{"compound": "Co2AgCu", "space_group": "R3m", "system": "(11-20) surface, 6.5 Å film", "method": "HSE12s", "remark": "doubtful: it includes the strain energy of another functional's geometry", "specific surface energy [J m-2]": 0.83}
{"compound": "AlCuPtTi (110) surface", "space_group": "F-43m", "system": "10.8 Å thick layer", "method": "DFT (r2SCAN)", "specific surface energy [J m-2]": 1.82}
{"compound": "WSi2C3 (100) surface", "space_group": "Imm2", "system": "4.6 Å thick layer", "method": "DFT-PBEsol", "specific surface energy [J m-2]": 2.03}
{"compound": "NiAs-type niobium monosulfide (10-10) surface", "system": "8.5 Å thick layer", "method": "DFT-PBEsol", "specific surface energy [J m-2]": 1.17}
{"compound": "Cr4InAlC2", "space_group": "P-6m2", "system": "(11-20) surface, 5.7 Å film", "method": "hybrid DFT (HSE06)", "remark": "doubtful: it includes the strain energy of another functional's geometry", "specific surface energy [J m-2]": 0.84}
{"compound": "Pt3Fe2 (100) surface", "space_group": "Fdd2", "system": "9.2 Å thick layer", "method": "hybrid DFT (HSE06)", "remark": "doubtful: it includes the strain energy of another functional's geometry", "specific surface energy [J m-2]": 1.46}
{"compound": "Sn2InSb (110) surface", "space_group": "I-42d", "system": "7.0 Å thick layer", "method": "hybrid DFT (HSE06)", "remark": "doubtful: it includes the strain energy of another functional's geometry", "specific surface energy [J m-2]": 0.49}
{"compound": "MnSrSb2 (101) surface", "space_group": "P4/nmm", "system": "8.1 Å thick layer", "method": "DFT (LDA)", "remark": "not the ground state; doubtful: it includes the strain energy of another functional's geometry", "specific surface energy [J m-2]": 0.60}
{"compound": "SrSbS2I (010) surface", "space_group": "P2_1/m", "system": "15.7 Å thick layer", "method": "HISS", "remark": "doubtful: it includes the strain energy of another functional's geometry", "specific surface energy [J m-2]": 0.15}
{"compound": "LiTl2TiCl6", "space_group": "R-3", "system": "(10-10) surface, 4.0 Å film", "method": "MACE-MPA-0 (machine-learned potential)", "specific surface energy [J m-2]": 0.07}
{"compound": "TaNi2Al3", "space_group": "P4/mmm", "system": "(110) surface, 6.1 Å film", "method": "WC", "remark": "doubtful: it includes the strain energy of another functional's geometry", "specific surface energy [J m-2]": 2.17}
{"compound": "IrMo (101) surface", "space_group": "P4/mmm", "system": "8.9 Å thick layer", "method": "hybrid DFT (HSE06)", "remark": "doubtful: it includes the strain energy of another functional's geometry", "specific surface energy [J m-2]": 2.86}
{"compound": "Ga4Ir2Sc3 (110) surface", "space_group": "C2/m", "system": "7.8 Å thick layer", "method": "hybrid DFT (HSE06)", "remark": "doubtful: it includes the strain energy of another functional's geometry", "specific surface energy [J m-2]": 1.74}
{"compound": "NiIr8 (100) surface", "space_group": "I4/mmm", "system": "8.1 Å thick layer", "method": "DFT-PBEsol", "specific surface energy [J m-2]": 3.31}
{"compound": "titanium aluminide (001) surface", "space_group": "I4_1/amd", "system": "6.6 Å thick layer", "method": "MS-B86bl", "remark": "doubtful: it includes the strain energy of another functional's geometry", "specific surface energy [J m-2]": 1.76}
{"compound": "UBN (100) surface", "space_group": "Cmcm", "system": "5.3 Å thick layer", "method": "r2SCAN+SOC", "remark": "doubtful: it includes the strain energy of another functional's geometry", "specific surface energy [J m-2]": 2.65}